Computed values

formula; symmetry; functional; result
orthorhombic PuAsOSe2; Pccm; r²SCAN; "Fermi-level DOS projected onto Pu 6d orbitals (per eV per Pu atom) 0.057; Fermi-level DOS projected onto Pu 5f orbitals (per eV per Pu atom) 1.74; Fermi-level DOS projected onto As 4s orbitals (per eV per As atom) 0.014; Fermi-level DOS projected onto As 4p orbitals (per eV per As atom) 0.33; Fermi-level DOS projected onto O 2p orbitals (per eV per O atom) 0.064; Fermi-level DOS projected onto Se 4p orbitals (per eV per Se atom) 0.11"
rhombohedral Cs4KCuSb2; R-3m; r²SCAN; non-SOC r2SCAN band gap 1.09 eV